Task: estimate the HSE06 hybrid DFT result for F on O's site next to Ti on Hf's site in HfSiO4 (I41/amd) (in its lowest form at each charge) (remark: not checked against measurements).
Answer: min eig(Pij), elastic dipole tensor, q = +1, EF − E_VBM = 0 (positive for expansion) -11.9 eV, middle principal elastic dipole moment at charge +1, Fermi level at VBM (sign convention: positive expands the crystal) -7.6 eV and most positive principal value of the elastic dipole tensor for charge state +1, Fermi level pinned at the VBM (positive for an expansive defect) -3.7 eV

Q: What does r²SCAN+rVV10//rev-vdW-DF2 give for the reaction CH3CH2I* → CH3CHI* + H* on Ru(0001) precovered with 5.9 CH3 per nm² (1.02 nm² cell) (remark: not checked against measurements; an adsorbed state may be short-lived)?
A: The reaction energy for separately adsorbed reactants and products is 0.10 eV.

Task: estimate the LAK on r²SCAN geometries result for an O atom (bonded to 3 Ga at 1.81 to 1.89 Å) in amorphous In-Ga oxide (In:Ga = 1:5) (defect-free, quenched sample 3) (remark: such values missed their lab check; a learned potential made the glass).
Answer: ¹⁷O NMR quadrupolar coupling parameter C_Q 5.39 MHz

Task: estimate the rev-vdW-DF2//r²SCAN+rVV10 result for the reaction Ba(C2H5)* + F* → Ba vacancy + BaF(C2H5)(g) at a top Ba atom (originally bonded to 7 F) on BaF2 (111) (1.48 nm² surface cell) (remark: not checked against measurements).
Answer: desorption energy (E_des) of the etch product 5.15 eV

Q: What does rev-vdW-DF2//r²SCAN+rVV10 give for the reaction Y(acnac)* + Hacnac(g) → Y(acnac)2* + H* (on O) (acnac = 4-iminopent-2-en-2-olate) at a top Y atom (originally bonded to 5 O) on clean Y2O3(111) slab with the bixbyite structure (1.94 nm² surface cell) (remark: not checked against measurements; a state may be metastable)?
A: The reaction energy for uptake of the ligand is -1.97 eV.

Q: What does r2SCAN meta-GGA give for Sn on P's site in zinc-blende GaP (F-43m) (net spin 2 μB at charge +1 and 1 μB at charge 0) (remark: the spin is unsure; this method missed its lab check)?
A: The trap level Et − Ev (+/0) is 0.09 eV and the trap depth Ec − Et (+/0) is 1.76 eV.
When GaP (F-43m) is measured, the defect level below the conduction band is 0.072 eV (for Sn, donor). When GaP (zincblende, F-43m) is measured, the defect level below the conduction band is 65 meV (for Sn, donor).

Task: estimate the PBE0-D3(BJ)/SMD//B3LYP-D4 result for the aqueous cleavage of the Sn-O bond of Sn(OH)3-OSn(OH)2CH3 (a cluster model of a tin-oxo resist) by H3PO4 (3 further explicit waters, etchant at 1 mol/L, an alternative to the lowest path found, a path on which the metal first binds the new group) (remark: this method missed its lab check; rough, as a constrained structure stands in for a saddle; the metal has fewer neighbors than in many solids, so may react far more easily than its film; the metal may hold too few waters; ωB97M-V's barriers on metals are below measured ones; forms with a further bridge, which can be much lower, were left out).
Answer: Δ‡G at 25 °C (greatest increase from the reactants or any preceding local minimum) 39.2 kJ mol⁻¹

Q: What does r2SCAN meta-GGA give for a Ga atom (neighbours O at 1.88, 1.93, 1.97, 2.02 and 2.24 Å; nearest metal Ga at 2.70 Å; 3.68 Å from the defect) at an O vacancy (charge +2; the missing O was bonded to 3 Ga; nearest metals Ga at 1.7 Å, Ga at 2.0 Å, Ga at 2.8 Å, Ga at 3.3 Å and Ga at 3.3 Å) in am-Ga2O3 (remark: such values missed their lab check; a learned potential made the glass; includes a lasting rearrangement of the glass; the sign means little, as η is near 1)?
A: The nuclear quadrupole coupling constant C_Q of ⁷¹Ga is 32.3 MHz and the quadrupole asymmetry parameter η is 0.88.

Q: What does r²SCAN+rVV10 give for 1L Al2S2Se (α-In2Se3 prototype, bottom→top S-Al-Se-Al-S) (relaxed from a polar starting structure with the fourfold-coordinated metal at the bottom and the sixfold-coordinated one on top) (remark: another form is lower than the polar one)?
A: The lattice parameter is 3.610 Å.

Task: estimate the r2SCAN meta-GGA result for an O vacancy holding one H (charge -1; with two electrons trapped on metals) in amorphous phase of In-Ga-Zn-O with 1:4:1 cation stoichiometry (remark: not checked against measurements; a learned potential made the glass; with the core hole its sign may differ; some sites may ionize in a larger cell; some sites include a lasting rearrangement of the glass; most sites are probably less stable than at charge +1).
Answer: site-to-site 1σ variation in the initial-state O 1s CLS for 26 sites, each an average over O within 4 Å of the defect, relative to the same atoms without the defect 0.08 eV

Task: estimate the RPBE//r²SCAN+rVV10 result for the reaction O(surface) + H2S(g) → S(surface) + H2O(g) on initially bare tetragonal SrTiO3(001), TiO2-ended, after replacing 2.5 O per nm² by S (1.21 nm² surface cell) (remark: not checked against measurements; a rebuilt layer, which a real surface needn't reach).
Answer: mean ΔE_rxn from zero up to this coverage -0.86 eV and coverage-averaged reaction energy, 0.8 nm⁻² → this coverage -1.44 eV

Q: What does HSE06 hybrid DFT give for N adatom on freestanding monolayer 1T-HfSe2 (remark: the same atoms are lower as another defect; such sites, shapes and spins missed their lab check)?
A: The total spin magnetization for charge state +1 is 0.0 μB, the nearest-neighbour N–Se distance in charge state +1 is 1.90 Å, the z(N) − z(outer atomic plane), charge state q = +1 is 0.26 Å, the net atomic charge of N from Bader analysis, charge state +1 is -1.15 e, the total spin magnetization for charge state 0 is 1 μB and the nearest-neighbour N–Se distance in charge state 0 is 1.82 Å.